Simulation summary

At the PBEsol level, Rb2VCS (P-6m2, no. 187) shows a density of states within about 0.2 eV of the Fermi level of 0.614 states/eV per atom, a spin polarisation near the Fermi level of 55.60 % and a largest spin moment on one atom of 1.100 μB.
According to PW91, VWCN (R3m, no. 160) (uniaxial [0001] strain of -1%) has a density of states within about 0.2 eV of the Fermi level of 0.474 states/eV per atom, a mean Fermi velocity of 4.261 10⁵ m/s, an energy relative to the unstrained cell of 1.032 meV/atom and a uniaxial stress, positive in tension of -3.291 GPa.
At the LDA level, CrFeSe2 (P-4m2, no. 115) shows a density of states within about 0.2 eV of the Fermi level of 0.636 states/eV per atom, a mean Fermi velocity of 2.403 10⁵ m/s, a spin polarisation near the Fermi level of -5.71 % and a largest spin moment on one atom of 1.514 μB.
At the r2SCAN level, SrPd2As2 (I4/mmm, no. 139) shows a density of states within about 0.2 eV of the Fermi level of 0.390 states/eV per atom.
At the PBE level, CaAgAs (P63/mmc) (on the lattice of SrAgAs) (remark: doubtful) shows a density of states within about 0.2 eV of the Fermi level of 0.024 states/eV per atom.
At the WC level, CsCl-type YCu shows a density of states within about 0.2 eV of the Fermi level of 0.578 states/eV per atom, a mean Fermi velocity of 5.892 10⁵ m/s, a Drude plasma energy (mean over directions) of 5.268 eV and a resistivity times mean free path, ρλ (mean over directions) of 11.04 10⁻¹⁶ Ω m².
At the LDA level, TiMoS3Se (P3m1) (-1.5% uniaxial strain along [11-20], other dimensions held) shows a density of states within about 0.2 eV of the Fermi level of 0.238 states/eV per atom, an energy relative to the unstrained cell of 2.135 meV/atom and a uniaxial stress, positive in tension of -2.384 GPa.
At the PBEsol level, Au3Cd2 (C2/m, no. 12) (uniaxial [010] strain of +1%) shows a density of states within about 0.2 eV of the Fermi level of 0.269 states/eV per atom, an energy relative to the unstrained cell of 0.137 meV/atom and a uniaxial stress, positive in tension of 0.433 GPa.